Simulation summary

crystal	observed	functional	formation energy [eV/atom]
D8₈ Mn5Si3	formation enthalpy -48 kcal/mol (D88, 298 K)	vdW-DF2	-0.1